Computed values

reaction of H3PO4 with Sn(OH)–OSnOH (model compound for SnO) that cleaves the Sn–O linkage in aqueous solution, 3 further explicit waters, etchant at 1 mol/L, a path on which the metal first binds the new group / ωB97M-V/SMD//B3LYP-D4 (remark: this method missed its lab check; includes the metal's uptake of water; the metal may hold too few waters; forms with a further bridge, which can be much lower, were left out) / Eel(reactant complex) − Eel(separated reactants): -176.1 kJ mol⁻¹ / relative electronic energy of TS1 (Sn–O bond forming, separated reactants = 0): -168.9 kJ mol⁻¹ / electronic energy ΔE of the intact-bond intermediate with a new non-aqua ligand on the metal, measured from the isolated reactants: -188.7 kJ mol⁻¹ / product complex (PC) electronic energy relative to infinitely separated reactants: -177.9 kJ mol⁻¹